{"formula": "scheelite-type SrWO4", "case": "-3.6% biaxial (110) strain at constant perpendicular cell length", "xc": "DFT (r2SCAN)", "mean in-plane stress, positive in tension [GPa]": -7.423}
{"formula": "C1 Cs1 F1 O3 Sr1", "sg": "P-6m2, #187", "case": "ε_biax = -3% in the (11-20) plane", "xc": "DFT (PBEsol)", "mean in-plane stress, positive in tension [GPa]": -3.211}
{"formula": "MgSc2Fe", "sg": "P4/mmm", "case": "+2% biaxial strain in the (001) plane", "xc": "hybrid DFT (HSE06)", "mean in-plane stress, positive in tension [GPa]": 3.028}
{"formula": "Mo2 Si4 Ta1 Ti1", "sg": "Pmm2, #25", "case": "ε_biax = -2.4% in the (100) plane", "xc": "DFT (PBEsol)", "mean in-plane stress, positive in tension [GPa]": -6.519}